First-principles data

bare W(110) slab, C atom (in C8H21N2Si; bonded to 2 H, N and C; C-N 1.46 Å, C-C 1.52 Å; one of 2 alike) of reacted SiH2(NEt2)2 (split into C8H21N2Si (on W) and H (on W)), areal coverage of 0.67 per square nanometer
functional: r²SCAN on r²SCAN+rVV10 geometries
remark: other products may be lower
Bader charge of C (ground state): 0.41 e

hydroxylated m-HfO2(-111) slab with 2.3 singly coordinated and 2.3 bridge-bonded OH groups per nm² of surface, C atom (in C16H40N4Ta; bonded to 3 H and C; one of 9 alike) of reacted Ta(NtBu)(NEt2)3 (turned into C16H40N4Ta (with H from the slab, on O)), areal coverage of 0.57 per square nanometer
functional: r²SCAN on r²SCAN+rVV10 geometries
remark: other products may be lower
Bader charge of C (ground state): -0.02 e
Bader charge of C (with the core hole, counting its charge): -1.09 e
adsorbate's gain of Bader electrons with the core hole (which overstates the charge transfer): 0.09
range of the initial-state C 1s shifts over the like atoms (highest less lowest): 0.74 eV

bare Pd(111) slab, C atom (in C2H5Al; bonded to 2 H, C and Al) of reacted AlEt3 (split into C2H5Al (on Pd) and 2 × C2H5 (on Pd)), areal coverage of 0.95 per square nanometer
functional: r²SCAN on r²SCAN+rVV10 geometries
remark: other products may be lower
Bader charge of C (ground state): -0.70 e
Bader charge of C (with the core hole, counting its charge): -1.30 e
adsorbate's gain of Bader electrons with the core hole (which overstates the charge transfer): 0.68

surface-hydroxylated (0001) α-Al2O3 (areal density of bridging OH = 15.3 nm⁻²), C atom (in a molecule with no bond to the surface; bonded to 3 H and Si; one of 3 alike) of intact adsorbed SiMe3(NMe2), areal coverage of 0.73 per square nanometer
functional: r²SCAN on r²SCAN+rVV10 geometries
Bader charge of C (ground state): -0.75 e
Bader charge of C (with the core hole, counting its charge): -1.42 e
adsorbate's gain of Bader electrons with the core hole (which overstates the charge transfer): 0.06
range of the initial-state C 1s shifts over the like atoms (highest less lowest): 0.14 eV

bare Cu(100) slab, C atom (bonded to 3 F and C; one of 2 alike) of intact adsorbed hexafluoroacetylacetone (enol), areal coverage of 0.99 per square nanometer
functional: r²SCAN on r²SCAN+rVV10 geometries
Bader charge of C (ground state): 1.81 e
Bader charge of C (with the core hole, counting its charge): 0.80 e
adsorbate's gain of Bader electrons with the core hole (which overstates the charge transfer): 0.61
range of the initial-state C 1s shifts over the like atoms (highest less lowest): 0.21 eV

amorphous Si3N4 surface bearing 4.3 F nm⁻² and 4.3 NH nm⁻², C atom (bonded to H and 2 C; one of 3 alike) of intact adsorbed pyridine, areal coverage of 0.86 per square nanometer
functional: r²SCAN on r²SCAN+rVV10 geometries
remark: one small patch, and a learned potential made the glass; the surface is metastable, as it has a lower form
Bader charge of C (ground state): 0.14 e
range of the initial-state C 1s shifts over the like atoms (highest less lowest): 0.32 eV

bare Ru(0001), C atom (bonded to 3 H and N) of intact adsorbed HNEtMe, coverage 0.99 per nm²
functional: r²SCAN on r²SCAN+rVV10 geometries
Bader charge of C (ground state): 0.28 e
Bader charge of C (with the core hole, counting its charge): -0.81 e
adsorbate's gain of Bader electrons with the core hole (which overstates the charge transfer): 0.41

ZrO2(-111) (monoclinic, clean surface), C atom (bonded to 3 H and N; one of 4 alike) of intact adsorbed Zr(NEtMe)4, areal coverage of 0.75 per square nanometer
functional: r²SCAN on r²SCAN+rVV10 geometries
Bader charge of C (ground state): 0.41 e
Bader charge of C (with the core hole, counting its charge): -0.74 e
adsorbate's gain of Bader electrons with the core hole (which overstates the charge transfer): 0.13
range of the initial-state C 1s shifts over the like atoms (highest less lowest): 0.24 eV

clean Si(111)(2×2), adatom–rest-atom model, C atom (bonded to 2 H, C and S) of intact adsorbed EtSH, areal coverage of 0.65 per square nanometer
functional: r²SCAN on r²SCAN+rVV10 geometries
remark: the real surface's full reconstruction is left out; at best metastable, as a reacted form is lower; less sure, as electrons probably drifted into a level that the hole pulls down
Bader charge of C (with the core hole, counting its charge): -1.07 e
adsorbate's gain of Bader electrons with the core hole (which overstates the charge transfer): 0.31

clean anatase TiO2(101) surface, C atom (bonded to 2 H, C and S) of intact adsorbed EtSH, areal coverage of 0.86 per square nanometer
functional: r²SCAN on r²SCAN+rVV10 geometries
Bader charge of C (ground state): -0.12 e
Bader charge of C (with the core hole, counting its charge): -1.06 e
adsorbate's gain of Bader electrons with the core hole (which overstates the charge transfer): 0.13

ordered Hf0.5Zr0.5O2 (Pc, monoclinic), gallium–carbon defect pair (Ga_Hf–C_O), polar orthorhombic phase, Hf and Zr in alternate (001) planes, charge +1, on the O site with 2 Hf at 2.12 to 2.24 Å and 2 Zr at 2.15 to 2.26 Å, atom: C with 2 O at 1.46 to 1.50 Å, 1 Ga at 1.93 Å and 2 Zr at 2.36 to 2.79 Å, part of the defect
functional: r²SCAN
Bader charge of C (ground state): 0.12 e

bare Co(0001), C atom (in C6H14N; bonded to 3 H and C; one of 4 alike) of the adsorbed product of the step SiH3(NiPr2) → SiH3* + NiPr2*, coverage 1.19 per nm²
functional: r²SCAN on r²SCAN+rVV10 geometries
remark: the product may have lower forms
Bader charge of C (ground state): 0.00 e
Bader charge of C (with the core hole, counting its charge): -1.08 e
adsorbate's gain of Bader electrons with the core hole (which overstates the charge transfer): 0.58
range of the initial-state C 1s shifts over the like atoms (highest less lowest): 0.13 eV

clean Si0.5Ge0.5(100)-p(2×2) with buckled dimers, C atom (in CH3; bonded to 3 H, and to Si of the surface) of reacted Pt(MeCp)Me3 (split into C8H13Pt (on Ge and Si) and CH3 (on Si)), areal coverage of 0.82 per square nanometer
functional: r²SCAN on r²SCAN+rVV10 geometries
remark: one random arrangement of the alloy; other products may be lower
Bader charge of C (ground state): -0.71 e
Bader charge of C (with the core hole, counting its charge): -1.38 e
adsorbate's gain of Bader electrons with the core hole (which overstates the charge transfer): 0.28

α-cristobalite SiO2(101) with 2.4 OSiMe3 and 2.4 OH per nm², C atom (in a molecule with no bond to the surface; bonded to H and 2 C; one of 5 alike) of intact adsorbed benzaldehyde, coverage 0.61 per nm²
functional: r²SCAN on r²SCAN+rVV10 geometries
remark: one of several forms of this termination; at best metastable, as a reacted form is lower
Bader charge of C (ground state): -0.05 e
Bader charge of C (with the core hole, counting its charge): -1.24 e
adsorbate's gain of Bader electrons with the core hole (which overstates the charge transfer): 0.07
range of the initial-state C 1s shifts over the like atoms (highest less lowest): 0.19 eV

bare Mo(110) slab, C atom (bonded to O and 2 C; one of 2 alike) of intact adsorbed Ru(acac)3, areal coverage of 0.65 per square nanometer
functional: r²SCAN on r²SCAN+rVV10 geometries
remark: partly dissociated, with a bond stretched by over 18%; at best metastable, as a reacted form is lower
Bader charge of C (ground state): 0.76 e
range of the initial-state C 1s shifts over the like atoms (highest less lowest): 0.06 eV

bare (111) face of Cu2O, C atom (bonded to H and 2 C; one of 3 alike) of intact adsorbed pyridine, areal coverage of 0.81 per square nanometer
functional: r²SCAN on r²SCAN+rVV10 geometries
remark: another termination may be more stable; the surface is metastable, as it has a lower form; includes a rearrangement of the slab
Bader charge of C (ground state): 0.13 e
range of the initial-state C 1s shifts over the like atoms (highest less lowest): 0.29 eV